the Zn0.875Mg0.125S0.4375Se0.3125Te0.25/ZnSe interface, strained to GaAs (110) was studied in HSE06 with spin–orbit coupling, where its electron barrier from the first layer into the second equals -0.079 eV, its hole barrier from the first layer into the second equals 0.154 eV, its calculated first layer's gap equals 2.243 eV and its calculated second layer's gap equals 2.318 eV.
Within a dielectric-dependent hybrid with spin–orbit coupling, the KNbxSb1−xO3 (x = 0.75)/BaSnxGe1−xO3 (x = 0.5) interface, strained to GdScO3 (001) (remark: this method failed a lab check: barrier for electrons) is found to have an electron barrier from the first layer into the second of -0.935 eV.
the In0.25Al0.3125Ga0.4375P/InxGa1−xAs (x = 0.4375) interface, strained to GaAs (001) was studied in HSE06 with spin–orbit coupling, where its electron barrier from the first layer into the second equals -0.493 eV, its hole barrier from the first layer into the second equals -0.706 eV, its calculated first layer's gap equals 1.984 eV and its calculated second layer's gap equals 0.784 eV.
Within HSE06 with spin–orbit coupling, MgSe/Hg0.625Cd0.375S0.75Se0.25 on GaSb(001) is found to have an electron barrier from the first layer into the second of -1.944 eV, a hole barrier from the first layer into the second of -0.781 eV, a calculated first layer's gap of 3.363 eV and a calculated second layer's gap of 0.638 eV.
β-AlGaO3/β-Al0.75In0.25GaO3 on β-AlGaO3(001) was studied in a dielectric-dependent hybrid with spin–orbit coupling, where its electron barrier from the first layer into the second equals -0.576 eV, its calculated first layer's gap equals 6.349 eV and its calculated second layer's gap equals 5.632 eV.
Within HSE06 with spin–orbit coupling, the InAs/MgSe1−xTex (x = 0.1875) interface, strained to InAs (110) (remark: this method failed a lab check: barrier for electrons) is found to have an electron barrier from the first layer into the second of 1.296 eV.
Within HSE06 with spin–orbit coupling, the CdSe1−xTex (x = 0.3125)/Hg0.6875Mg0.3125Se0.0625Te0.9375 interface, strained to CdSe0.6875Te0.3125 (110) is found to have an electron barrier from the first layer into the second of 0.073 eV, a hole barrier from the first layer into the second of -0.616 eV, a calculated first layer's gap of 1.142 eV and a calculated second layer's gap of 0.598 eV.
Within HSE06 with spin–orbit coupling, the In0.1875Al0.375Ga0.4375Sb/GaSb interface, strained to GaSb (001) is found to have an electron barrier from the first layer into the second of -0.280 eV, a hole barrier from the first layer into the second of -0.101 eV, a calculated first layer's gap of 0.969 eV and a calculated second layer's gap of 0.589 eV.
the CdS1−xTex (x = 0.3125)/AlxGa1−xSb (x = 0.375) interface, strained to GaSb (110) was studied in HSE06 with spin–orbit coupling (remark: this method failed a lab check: barrier for electrons), where its electron barrier from the first layer into the second equals 0.935 eV.
the Zn0.4375Mg0.5625Se0.4375Te0.5625/ZnTe interface, strained to ZnTe (001) was studied in HSE06 with spin–orbit coupling, where its electron barrier from the first layer into the second equals 0.298 eV, its hole barrier from the first layer into the second equals -0.693 eV, its calculated first layer's gap equals 2.384 eV and its calculated second layer's gap equals 1.989 eV.
the AlP/AlxGa1−xP (x = 0.125) interface, strained to GaP (001) was studied in HSE06 with spin–orbit coupling, where its electron barrier from the first layer into the second equals 0.549 eV, its hole barrier from the first layer into the second equals -0.523 eV, its calculated first layer's gap equals 2.204 eV and its calculated second layer's gap equals 2.230 eV.
Within a dielectric-dependent hybrid with spin–orbit coupling, the La0.5Y0.5Sc0.75Lu0.25O3/PbZrO3 interface, strained to La0.5Y0.5Sc0.75Lu0.25O3 (001) (remark: this method failed a lab check: barrier for electrons) is found to have an electron barrier from the first layer into the second of -2.273 eV.